First-principles data

Crystal & Space group & System & Method & Mean distance to the nearest neighbour [Å] & Shortest distance from Pt to its first shell of neighbours [Å] & Longest distance from Pt to its first shell of neighbours [Å] \\
\hline
orthorhombic Fe$_2$Pt$_2$Ni$_3$ & #65 & +1% strain along [100], no Poisson relaxation & GGA-PBEsol & 2.434 & 2.528 & 2.766 \\